DFT-r2SCAN predicts that an O atom (neighbours Ga at 1.83 Å (which has 4 O), Ga at 1.94 Å (5 O), Zn at 2.05 Å (5 O); H at 2.29 Å; 2.29 Å from the defect) at interstitial H (charge 0; as H on metal; nearest metals Zn at 1.7 Å, Ga at 1.9 Å, Ga at 2.7 Å, Zn at 2.9 Å and Ga at 2.9 Å) in amorphous Ga-Zn-O with Ga:Zn = 1:2 (remark: a learned potential made the glass; the structure isn't a minimum in HSE06; this form is never the stable one in HSE06) has an isotropic ¹⁷O hyperfine coupling of -29.6 MHz, a principal ¹⁷O hyperfine value (smallest in size) of -9.2 MHz, a principal ¹⁷O hyperfine value (middle in size) of -9.4 MHz and a principal ¹⁷O hyperfine value (largest in size) of -70.3 MHz.
LAK on r²SCAN geometries gives an O atom (neighbours Zn at 1.98 Å (which has 3 O), In at 2.09 Å (5 O), In at 2.16 Å (6 O), In at 2.23 Å (4 O); 2.53 Å from the defect) at an O vacancy holding one H (charge 0; as H on metal; the missing O was bonded to 2 In and 2 Zn; nearest metals Zn at 1.9 Å, In at 2.0 Å, Zn at 2.0 Å, In at 2.5 Å and In at 3.5 Å) in a-In–Ga–Zn–O with cation ratio In:Ga:Zn = 2:1:3 (remark: not checked against measurements; a learned potential made the glass; it may ionize in a larger cell; this form is never the stable one in HSE06) an isotropic ¹⁷O hyperfine coupling of -46.3 MHz, a principal ¹⁷O hyperfine value (smallest in size) of -37.8 MHz, a principal ¹⁷O hyperfine value (middle in size) of -37.9 MHz and a principal ¹⁷O hyperfine value (largest in size) of -63.0 MHz.
LAK on r²SCAN geometries predicts that an O atom (neighbours Ga at 1.86 Å (which has 4 O), Ga at 1.91 Å (4 O), Ga at 2.04 Å (4 O); 2.67 Å from the defect) at an O vacancy holding one H (charge 0; as H on metal; the missing O was bonded to 2 In and 1 Ga; nearest metals In at 1.8 Å, Ga at 1.9 Å, In at 2.4 Å, Ga at 3.2 Å and Ga at 3.3 Å) in amorphous In-Ga-O with In:Ga = 1:2 (remark: not checked against measurements; a learned potential made the glass; it may ionize in a larger cell; this form is never the stable one in HSE06) has an isotropic ¹⁷O hyperfine coupling of -56.3 MHz, a principal ¹⁷O hyperfine value (smallest in size) of -49.0 MHz, a principal ¹⁷O hyperfine value (middle in size) of -49.4 MHz and a principal ¹⁷O hyperfine value (largest in size) of -70.3 MHz.
HSE06 on r²SCAN geometries gives an O atom (neighbours Zn at 1.92 Å (which has 4 O), In at 2.07 Å (5 O), In at 2.13 Å (4 O); 2.62 Å from the defect) at an O vacancy holding two H (charge +1; as one H on metal and a hydroxyl; the missing O was bonded to 1 In, 1 Ga and 1 Zn; nearest metals Ga at 1.7 Å, Zn at 2.0 Å, Zn at 2.9 Å, In at 3.0 Å and In at 3.6 Å) in low-density amorphous structure of InGaZnO$_4$ at 5.24 grams per cubic centimetre (remark: not checked against measurements; a learned potential made the glass) an isotropic ¹⁷O hyperfine coupling of -112 MHz, a principal ¹⁷O hyperfine value (smallest in size) of -99.0 MHz, a principal ¹⁷O hyperfine value (middle in size) of -100 MHz and a principal ¹⁷O hyperfine value (largest in size) of -137 MHz.
LAK on r²SCAN geometries predicts that an O atom (neighbours In at 2.07 Å (which has 5 O), In at 2.07 Å (4 O), In at 2.09 Å (6 O); 3.92 Å from the defect) at an O vacancy holding one H (charge 0; as H on metal; the missing O was bonded to 1 In, 1 Ga and 1 Zn; nearest metals Ga at 1.8 Å, Zn at 1.9 Å, In at 2.7 Å, Zn at 3.0 Å and Zn at 3.3 Å) in a-In–Ga–Zn–O with cation ratio In:Ga:Zn = 2:1:2 (remark: not checked against measurements; a learned potential made the glass; it may ionize in a larger cell; this form is never the stable one in HSE06) has an isotropic ¹⁷O hyperfine coupling of -56.8 MHz, a principal ¹⁷O hyperfine value (smallest in size) of -47.4 MHz, a principal ¹⁷O hyperfine value (middle in size) of -47.6 MHz and a principal ¹⁷O hyperfine value (largest in size) of -75.3 MHz.
DFT-r2SCAN gives an O atom (neighbours Ga at 1.82 Å (which has 3 O), Ga at 1.85 Å (5 O), Ga at 2.06 Å (5 O); 3.77 Å from the defect) at interstitial H (charge 0; as a hydroxyl; nearest metals Ga at 2.4 Å, Ga at 2.6 Å, Ga at 2.6 Å, Ga at 3.2 Å and Ga at 3.2 Å) in amorphous Ga2O3 (remark: not checked against measurements; a learned potential made the glass; this form is never the stable one in HSE06) an isotropic ¹⁷O hyperfine coupling of -68.2 MHz, a principal ¹⁷O hyperfine value (smallest in size) of -58.1 MHz, a principal ¹⁷O hyperfine value (middle in size) of -58.4 MHz and a principal ¹⁷O hyperfine value (largest in size) of -88.0 MHz.
LAK on r²SCAN geometries gives an O atom (neighbours Ga at 1.86 Å (which has 4 O), Zn at 2.03 Å (4 O), Zn at 2.06 Å (4 O), Zn at 2.12 Å (4 O); 2.32 Å from the defect) at interstitial H (charge 0; as H on metal; nearest metals Zn at 1.8 Å, Zn at 1.8 Å, Zn at 2.1 Å, Zn at 2.4 Å and Ga at 3.0 Å) in a-In–Ga–Zn–O with cation ratio In:Ga:Zn = 1:3:6 (remark: a learned potential made the glass; the structure isn't a minimum in HSE06; this form is never the stable one in HSE06) an isotropic ¹⁷O hyperfine coupling of -35.5 MHz, a principal ¹⁷O hyperfine value (smallest in size) of -20.5 MHz, a principal ¹⁷O hyperfine value (middle in size) of -20.9 MHz and a principal ¹⁷O hyperfine value (largest in size) of -65.1 MHz.
LAK on r²SCAN geometries predicts that an O atom (neighbours Ga at 1.87 Å (which has 4 O), Zn at 1.93 Å (4 O), Zn at 1.95 Å (4 O), In at 2.41 Å (5 O); 2.82 Å from the defect) at an O vacancy (charge +1; the missing O was bonded to 2 In, 1 Ga and 1 Zn; nearest metals In at 1.9 Å, Zn at 2.2 Å, In at 2.4 Å, Ga at 2.6 Å and Ga at 3.7 Å) in a-In–Ga–Zn–O with cation ratio In:Ga:Zn = 2:3:1 (remark: not checked against measurements; a learned potential made the glass; it may ionize in a larger cell; this form is never the stable one in HSE06) has an isotropic ¹⁷O hyperfine coupling of -117 MHz, a principal ¹⁷O hyperfine value (smallest in size) of -107 MHz, a principal ¹⁷O hyperfine value (middle in size) of -107 MHz and a principal ¹⁷O hyperfine value (largest in size) of -136 MHz.
HSE06 on r²SCAN geometries gives an O atom (neighbours Ga at 1.85 Å (which has 3 O), Zn at 2.03 Å (5 O), Zn at 2.07 Å (4 O), Zn at 2.22 Å (5 O); 3.2 Å from the defect) at an O vacancy (charge +1; the missing O was bonded to 1 In, 1 Ga and 2 Zn; nearest metals Ga at 1.9 Å, Zn at 2.2 Å, Zn at 2.2 Å, In at 2.9 Å and Ga at 3.2 Å) in a-In–Ga–Zn–O with cation ratio In:Ga:Zn = 4:2:3 (remark: not checked against measurements; a learned potential made the glass; this form is never the stable one in HSE06) an isotropic ¹⁷O hyperfine coupling of -35.3 MHz, a principal ¹⁷O hyperfine value (smallest in size) of -19.5 MHz, a principal ¹⁷O hyperfine value (middle in size) of -19.8 MHz and a principal ¹⁷O hyperfine value (largest in size) of -66.8 MHz.
HSE06 on r²SCAN geometries gives an O atom (neighbours Ga at 1.91 Å (which has 4 O), Zn at 1.93 Å (3 O), Zn at 2.01 Å (4 O); 3.32 Å from the defect) at an O vacancy (charge +1; the missing O was bonded to 1 In, 1 Ga and 2 Zn; nearest metals Zn at 1.7 Å, Zn at 2.0 Å, In at 2.3 Å, Ga at 2.9 Å and Ga at 3.7 Å) in a-In–Ga–Zn–O with cation ratio In:Ga:Zn = 1:1:2 (remark: not checked against measurements; a learned potential made the glass; this form is never the stable one in HSE06) an isotropic ¹⁷O hyperfine coupling of -30.2 MHz, a principal ¹⁷O hyperfine value (smallest in size) of -22.0 MHz, a principal ¹⁷O hyperfine value (middle in size) of -22.1 MHz and a principal ¹⁷O hyperfine value (largest in size) of -46.4 MHz.
LAK on r²SCAN geometries gives an O atom (neighbours Ga at 1.84 Å (which has 4 O), Ga at 1.88 Å (3 O), Zn at 2.03 Å (4 O), Zn at 2.37 Å (5 O); 2.85 Å from the defect) at an O vacancy (charge +1; the missing O was bonded to 1 In, 1 Ga and 2 Zn; nearest metals Ga at 1.6 Å, Zn at 1.8 Å, In at 2.6 Å, Zn at 2.8 Å and Ga at 3.4 Å) in a-In–Ga–Zn–O with cation ratio In:Ga:Zn = 1:3:2 (remark: not checked against measurements; a learned potential made the glass; this form is never the stable one in HSE06) an isotropic ¹⁷O hyperfine coupling of -54.0 MHz, a principal ¹⁷O hyperfine value (smallest in size) of -43.3 MHz, a principal ¹⁷O hyperfine value (middle in size) of -43.5 MHz and a principal ¹⁷O hyperfine value (largest in size) of -75.3 MHz.
DFT-r2SCAN gives an O atom (neighbours Ga at 1.77 Å (which has 3 O), Ga at 1.79 Å (4 O); 3.15 Å from the defect) at an O vacancy (charge +1; the missing O was bonded to 1 In and 2 Ga; nearest metals Ga at 1.5 Å, Ga at 2.0 Å, In at 2.5 Å, Ga at 3.3 Å and Ga at 3.6 Å) in amorphous In-Ga-O with In:Ga = 1:5 (remark: not checked against measurements; a learned potential made the glass; this form is never the stable one in HSE06) an isotropic ¹⁷O hyperfine coupling of -22.9 MHz, a principal ¹⁷O hyperfine value (smallest in size) of -11.0 MHz, a principal ¹⁷O hyperfine value (middle in size) of -12.0 MHz and a principal ¹⁷O hyperfine value (largest in size) of -45.8 MHz.
HSE06 on r²SCAN geometries gives an O atom (neighbours Zn at 1.95 Å (which has 4 O), Ga at 2.14 Å (5 O), In at 2.19 Å (6 O), In at 2.24 Å (6 O); H at 2.24 Å; 2.24 Å from the defect) at interstitial H (charge 0; as H on metal; nearest metals Zn at 1.7 Å, In at 2.6 Å, In at 2.7 Å, Zn at 3.0 Å and Ga at 3.0 Å) in a-In–Ga–Zn–O with cation ratio In:Ga:Zn = 3:1:2 (remark: a learned potential made the glass; the structure isn't a minimum in HSE06; this form is never the stable one in HSE06) an isotropic ¹⁷O hyperfine coupling of -33.9 MHz, a principal ¹⁷O hyperfine value (smallest in size) of -17.4 MHz, a principal ¹⁷O hyperfine value (middle in size) of -17.7 MHz and a principal ¹⁷O hyperfine value (largest in size) of -66.5 MHz.
DFT-r2SCAN gives an O atom (neighbours Ga at 1.79 Å (which has 3 O), Zn at 1.94 Å (5 O), Zn at 1.97 Å (4 O); 2.89 Å from the defect) at an O vacancy (charge +1; the missing O was bonded to 3 Ga; nearest metals Ga at 1.6 Å, Ga at 1.9 Å, Ga at 2.7 Å, Zn at 3.2 Å and Zn at 3.2 Å) in amorphous Ga-Zn oxide (Ga:Zn = 1:1) (remark: not checked against measurements; a learned potential made the glass; this form is never the stable one in HSE06) an isotropic ¹⁷O hyperfine coupling of -20.9 MHz, a principal ¹⁷O hyperfine value (smallest in size) of -3.3 MHz, a principal ¹⁷O hyperfine value (middle in size) of -3.6 MHz and a principal ¹⁷O hyperfine value (largest in size) of -55.9 MHz.
LAK on r²SCAN geometries predicts that an O atom (neighbours Ga at 1.83 Å (which has 3 O), Ga at 1.91 Å (4 O), Zn at 2.09 Å (5 O); 2.64 Å from the defect) at an O vacancy (charge +1; the missing O was bonded to 1 Ga and 2 Zn; nearest metals Ga at 1.8 Å, Zn at 1.8 Å, Zn at 1.8 Å, Zn at 3.1 Å and Zn at 3.4 Å) in amorphous Ga-Zn-O with Ga:Zn = 1:5 (remark: not checked against measurements; a learned potential made the glass; this form is never the stable one in HSE06) has an isotropic ¹⁷O hyperfine coupling of -61.6 MHz, a principal ¹⁷O hyperfine value (smallest in size) of -49.3 MHz, a principal ¹⁷O hyperfine value (middle in size) of -49.4 MHz and a principal ¹⁷O hyperfine value (largest in size) of -86.1 MHz.
DFT-r2SCAN gives an O atom (neighbours Ga at 1.81 Å (which has 3 O), Ga at 1.93 Å (5 O), Zn at 2.07 Å (5 O), Ga at 2.28 Å (5 O); 3.01 Å from the defect) at an O vacancy (charge +1; the missing O was bonded to 2 Ga and 1 Zn; nearest metals Ga at 1.8 Å, Ga at 1.9 Å, Zn at 2.2 Å, Zn at 3.6 Å and Zn at 3.7 Å) in amorphous In-Ga-Zn oxide (In:Ga:Zn = 1:4:1) (remark: not checked against measurements; a learned potential made the glass; this form is never the stable one in HSE06) an isotropic ¹⁷O hyperfine coupling of -22.5 MHz, a principal ¹⁷O hyperfine value (smallest in size) of -12.5 MHz, a principal ¹⁷O hyperfine value (middle in size) of -12.6 MHz and a principal ¹⁷O hyperfine value (largest in size) of -42.5 MHz.